Simulation summary

According to PBEsol, W2NbGe2Si4 in C2/m has a heat of formation of -0.37 eV per atom. According to PBEsol, SrPbTi2O6 in I-42m, no. 121 (remark: doubtful: it includes the strain energy of another functional's geometry) has a heat of formation of -2.79 eV per atom. According to r²SCAN, SnO2 in P6222 (remark: doubtful: it includes the strain energy of another functional's geometry) has a heat of formation of -1.41 eV per atom. Measurements on SnO2 (rutile, P42/mnm) find a formation enthalpy of -138.8 kcal/mol. According to rev-vdW-DF2, AlB2N3 in Amm2, no. 38 has a heat of formation of -1.04 eV per atom. According to PBEsol, BaCaZrTiO6 in F-43m, no. 216 has a heat of formation of -3.27 eV per atom. According to PET-MAD-S 1.6 (machine-learned potential), MgReN2 in P6_3/mmc, no. 194 has a heat of formation of -0.55 eV per atom. According to rev-vdW-DF2, PtSnReS6 in P3m1, no. 156 has a heat of formation of -0.39 eV per atom. At the revTPSS level, PdPt2Ni in Pmmm, no. 47 (remark: doubtful: it includes the strain energy of another functional's geometry) shows a heat of formation of -0.02 eV per atom. According to LDA, GaB2N2As in P3m1, no. 156 has a heat of formation of -0.38 eV per atom. At the MACE-MPA-0 (machine-learned potential) level, ordered Hf0.25Zr0.75O2 in Pm, no. 6 shows a heat of formation of -3.56 eV per atom. At the PBE level, ZrMoN2 in P-6m2 shows a heat of formation of -0.91 eV per atom. According to PBE, Si2GeP4 in P2_1/m, no. 11 has a heat of formation of 0.13 eV per atom.